- amorphous InGaZnO4 (cooled at 3 K/ps), O atom (bonded to 1 In, 1 Ga and 1 Zn at 1.84 to 2.10 Å), defect-free, quenched sample 1: r²SCAN (remark: such values missed their lab check; a learned potential made the glass; the sign means little, as η is near 1) ¹⁷O NMR quadrupolar coupling parameter C_Q -3.87 MHz, η (EFG) 0.92